revPBE+D3 predicts that BiSbSe2Te (space group R3m) has a volume of 30 Å³ per atom.